DFT results

Task: estimate the HSE06 ΔSCF on r2SCAN+rVV10 geometries result for a surface Hf atom (bonded to 6 O, and to C of the adsorbate; 1.6 Å below the adsorbate-free surface's top heavy atom) beside intact adsorbed hexafluorobutadiene on hydroxylated m-HfO2(-111) with terminal and bridging OH coverages of 2.3 and 2.3 nm⁻² (θ = 0.76 nm⁻²) (remark: its lab check passed, but had no case like this; its calibration, in a metal, may not carry over; a bond of the surface opens; less sure for a transition metal in a compound).
Answer: Hf 4f7/2 XPS binding energy referred to the vacuum level of the surface before adsorption and calibrated to a single measured peak 21.02 eV

Q: What does r2SCAN ΔSCF on r2SCAN+rVV10 geometries give for a Hf atom (bonded to 4 F, and to 2 O of the surface) of intact adsorbed HfF4 on amorphous SiO2 with 4.1 OH per nm² (coverage 0.69 per nm²) (remark: its lab check passed, but had no case like this; one small patch, and a learned potential made the glass; the surface is metastable, as it has a lower form; its calibration, in a metal, may not carry over; less sure for a transition metal in a compound)?
A: The Hf 4f7/2 XPS binding energy referred to the vacuum level of the surface before adsorption and calibrated to a single measured peak is 23.27 eV.

Task: estimate the PBEsol ΔSCF on r2SCAN+rVV10 geometries result for a Hf atom (in Br3Hf; bonded to 3 Br, and to Si of the surface) of the adsorbed product of the step Si-H* + HfBr4 → Si-HfBr3* + HBr on hydrogen-passivated Si(100)-2×1 surface with a single H on every dimer atom (θ = 0.85 nm⁻²) (remark: its lab check passed, but had no case like this; its calibration, in a metal, may not carry over; the product may have lower forms; less sure, as electrons probably drifted into a level that the hole pulls down; less sure for a transition metal in a compound).
Answer: Hf 4f7/2 XPS binding energy referred to the vacuum level of the surface before adsorption and calibrated to a single measured peak 21.22 eV

Q: What does r2SCAN ΔSCF on r2SCAN+rVV10 geometries give for a Hf atom (in Cl3Hf; bonded to 3 Cl, and to 3 O of the surface) of the adsorbed product of the step O-H* + HfCl4 → O-HfCl3* + HCl on hydroxyl-terminated alpha-Al2O3(1-102) with 4.1 terminal and 4.1 bridging OH groups per square nanometer (θ = 0.82 nm⁻²) (remark: its lab check passed, but had no case like this; its calibration, in a metal, may not carry over; the product may have lower forms; less sure for a transition metal in a compound)?
A: The Hf 4f7/2 XPS binding energy referred to the vacuum level of the surface before adsorption and calibrated to a single measured peak is 22.54 eV.